Q: What does ωB97M-V//ωB97X-D3(BJ) give for the gas-phase dissociation HfCl4(NHMe2)⁺ (in loosely held pieces) → HfCl3(NHMe2)⁺ + Cl (remark: not checked against measurements)?
A: The ΔE of dissociation at 0 K is 1.72 eV.

Task: estimate the ωB97M-V//ωB97X-D3(BJ) result for the gas-phase dissociation MoCp2(NH2)⁺ → MoCp(NH2)⁺ + Cp (remark: not checked against measurements).
Answer: ΔE of dissociation at 0 K 4.34 eV

Task: estimate the ωB97M-V//ωB97X-D3(BJ) result for the gas-phase dissociation Ru(acac)3⁻ → Ru(acac)2 + acac⁻ (acac: acetylacetonato) (remark: not checked against measurements).
Answer: ΔE of dissociation at 0 K 2.16 eV

Task: estimate the ωB97M-V//ωB97X-D3(BJ) result for the gas-phase dissociation MoEtCl⁺ → MoCl + C2H5⁺ (remark: not checked against measurements).
Answer: ΔE of dissociation at 0 K 2.84 eV